Computed values

TaPtZn2 [P4mm] | DFT-PBEsol | θ$_{D}$^el 314.5 K
Ti$_{7}$PtAg$_{4}$ [No. 12] | PET-OMat-S (machine-learned potential) | θ$_{D}$^el 263.8 K
BaPdSeS [No. 11] | DFT-r2SCAN | θ$_{D}$^el 192.0 K
Pd$_{8}$InAl$_{2}$ [No. 12] | DFT-PBEsol | θ$_{D}$^el 302.1 K
Si$_{3}$Ge$_{2}$Sn [No. 8] | DFT-PBEsol | θ$_{D}$^el 394.6 K
SnSiO$_{4}$ [No. 173] | rigid-ion Morse (force field) (remark: doubtful) | θ$_{D}$^el 359.5 K
YScRhPd [Imm2] | PET-MAD-S 1.6 (machine-learned potential) | θ$_{D}$^el 259.4 K
HfNi$_{2}$Cu [No. 139] | DFT-PBEsol | θ$_{D}$^el 365.0 K
Cs$_{2}$PdTeSe [No. 26] | HISS | θ$_{D}$^el 111.3 K
ZnHg$_{7}$Se$_{4}$Te$_{4}$ [No. 156] | Stillinger-Weber (force field) | θ$_{D}$^el 156.5 K
Ag$_{3}$Al$_{7}$ [No. 12] | DFT-PBEsol | θ$_{D}$^el 327.3 K
Mg$_{2}$Cd$_{2}$ZnS$_{5}$ [No. 8] | DFT-PBEsol | θ$_{D}$^el 277.0 K
Zr$_{3}$MoV$_{2}$Si$_{3}$ [No. 38] | PET-OMat-S (machine-learned potential) | θ$_{D}$^el 469.8 K
CoNiSi [No. 62] | DFT-r2SCAN | θ$_{D}$^el 535.6 K
Zr$_{2}$Rh$_{2}$SbAs [No. 115] | GAM | θ$_{D}$^el 327.1 K
Ag5Cu [Amm2] | DFT-PBEsol | θ$_{D}$^el 235.2 K